compound, case, theory, remark, "ΔEa,app (covered − clean), with gas-phase reference states [eV]"
elementary step H2O* + F* ⟶ HF* + OH* on F-precovered Ru(0001) at 11.8 F per nm², 1.02 nm² surface supercell, r2SCAN+rVV10//rev-vdW-DF2, the same calculation in rev-vdW-DF2 missed its lab check on clean surfaces' barriers; it binds differently on the clean surface, 0.89
the reaction CH3OH* → CH3* + OH* on Rh(111) precovered with 3.0 CH2CHCH2 per nm², 1.01 nm² cell, r2SCAN+rVV10//rev-vdW-DF2, "the same calculation in rev-vdW-DF2 missed its lab check on clean surfaces' barriers; a lower path, on which other bonds change too, may exist; the slab's lower magnetic state isn't used; it binds differently on the clean surface", 0.30
reaction Ir(hfac)(CO)2* → Ir(CO)2* + hfac* on Ir(111) precovered with 7.4 Si per nm², "1.61 nm² cell, hfac: hexafluoroacetylacetonate", r2SCAN+rVV10//rev-vdW-DF2, "the same calculation in rev-vdW-DF2 missed its lab check on clean surfaces' barriers; only an estimate, as no saddle converged; the clean surface's value is doubtful", -0.20
dissociation of adsorbed AlH(CH3)2 into adsorbed AlH(CH3) and CH3 on Al-terminated RuAl(100) with 22.3 preadsorbed Ru atoms per nm², 1.07 nm² surface supercell, r2SCAN+rVV10//rev-vdW-DF2, the same calculation in rev-vdW-DF2 missed its lab check on clean surfaces' barriers; the layer has a lower arrangement that the search missed; the program warned about an electronic state; the layer is metastable; further bonds break past the saddle, -2.99
reaction Mo(CH2CHCH2)Cp(CO)2* + O* → MoCp(CO)2* + CH2CH(CH2)O* on Mo(321) precovered with 10.8 O per nm², 1.67 nm² surface supercell, r2SCAN+rVV10//rev-vdW-DF2, "the same calculation in rev-vdW-DF2 missed its lab check on clean surfaces' barriers; the barrier may be far too high, as the path may not begin at the reactant's lowest pose; the surface itself rearranges; the program warned about an electronic state; the layer rearranges into a higher form than its reference, and a lower one may exist; the path's real top is probably higher; the clean surface's value is doubtful; the clean surface was searched harder than the layer; only an estimate, as no saddle converged; it binds differently on the clean surface; the clean surface's cell may differ in width; further bonds break past the saddle", 8.70
splitting of surface-bound SiH2I2 into adsorbed SiH2I and one iodine adatom on the silicon-terminated (110) face of Mo3Si precovered with 14.8 fluorine atoms per square nanometer, 1.35 nm² surface supercell, rev-vdW-DF2, "this method missed its lab check on clean surfaces' barriers; the layer has a lower arrangement that the search missed; the surface itself rearranges; counts from the reactant's rearranged layer; the top may be too high, as its layer is in a higher form than the reactant's; may include a further rebuilding of the surface; only an estimate, as no saddle converged; it binds differently on the clean surface", 3.60
bond scission in SiH3CH3* giving CH3* and SiH3* on the Si-terminated (111) facet of NiSi2 bearing 15.6 Si adatoms per nm², 1.15 nm² surface supercell, r2SCAN+rVV10//rev-vdW-DF2, the same calculation in rev-vdW-DF2 missed its lab check on clean surfaces' barriers; it binds differently on the clean surface, 0.32
reaction Ni(iPr-dad)2* → Ni(iPr-dad)* + iPr-dad* on Ni/Si-terminated NiSi(111) precovered with 0.6 iPr-dad per nm², "1.54 nm² cell, iPr-dad: 1,4-diisopropyl-1,4-diazabutadiene", RPBE//rev-vdW-DF2, "the layer rearranges into a higher form than its reference, and a lower one may exist; the clean surface's value is doubtful; DFT didn't follow the whole path; it binds differently on the clean surface", 1.55
reaction H2O* + O* → 2 OH* on Ru/Si-terminated CsCl-type RuSi(110) precovered with 14.4 Si per nm², 0.97 nm² surface supercell, RPBE//rev-vdW-DF2, the surface itself rearranges; it binds differently on the clean surface, -0.96
"elementary step Ni(CH2CHCH2)2(ads) → Ni(CH2CHCH2)(CH2CHCH)(ads) + H(ads) on CH2CHCH2-precovered (2.9 nm⁻²) δ-Ni2Si(100) with Ni termination, indexed in the b < a < c setting", 1.05 nm² surface supercell, RPBE//rev-vdW-DF2, "the layer rearranges into a higher form than its reference, and a lower one may exist; it binds differently on the clean surface", 2.93
the reaction NbI5* → NbI4* + I* on Si-terminated NbSi2(10-12) precovered with 6.5 CH3 per nm², 1.53 nm² cell, rev-vdW-DF2, "this method missed its lab check on clean surfaces' barriers; the barrier may be far too high, as the path may not begin at the reactant's lowest pose; the surface itself rearranges; the layer rearranges into a higher form than its reference, and a lower one may exist; may include a further rebuilding of the surface; it binds differently on the clean surface", 4.29
reaction AlCl3* → AlCl2* + Cl* on Al-terminated θ-CuAl2(001) precovered with 3.8 (Cp) per nm², 1.83 nm² surface supercell, optB88-vdW//rev-vdW-DF2, "the same calculation in rev-vdW-DF2 missed its lab check on clean surfaces' barriers; the surface itself rearranges; the layer rearranges into a higher form than its reference, and a lower one may exist; the search may have missed a lower arrangement of the layer; only an estimate, as no saddle converged; it binds differently on the clean surface; the clean surface's cell may differ in width", 1.72
the reaction Si3H8* → SiH3SiH2SiH2* + H* on Si-terminated PtSi(011) (axes b < a < c) precovered with 5.1 F per nm², 1.58 nm² cell, rev-vdW-DF2, this method missed its lab check on clean surfaces' barriers; it binds differently on the clean surface, 0.07
reaction Co(CO)3(NO)* → Co(CO)2(NO)* + CO* on Si-terminated CoSi2(111) whose surface already holds 5.4 CH3 per nm², 1.12 nm² surface supercell, optB88-vdW//rev-vdW-DF2, the same calculation in rev-vdW-DF2 missed its lab check on clean surfaces' barriers; the surface itself rearranges; it binds differently on the clean surface; the clean surface's value is doubtful, -0.63
the reaction SiHCl3* → SiHCl2* + Cl* on Si-terminated IrSi(011) (axes b < a < c) precovered with 5.1 F per nm², 1.57 nm² cell, r2SCAN+rVV10//rev-vdW-DF2, the same calculation in rev-vdW-DF2 missed its lab check on clean surfaces' barriers; the saddle has no imaginary mode on a rigid slab; the clean surface's value is doubtful; the saddle is mainly another motion than the bond's breaking; it binds differently on the clean surface, 0.88
reaction Ni(Me-amd)2* → Ni(CH3NC(CH3)NCH2)(Me-amd)* + H* on Al/Ni-terminated NiAl(110) precovered with 21.9 Ni per nm², "1.64 nm² cell, Me-amd: N,N'-dimethylacetamidinate", RPBE//rev-vdW-DF2, the program warned about an electronic state; the clean surface was searched harder than the layer; it binds differently on the clean surface, -1.04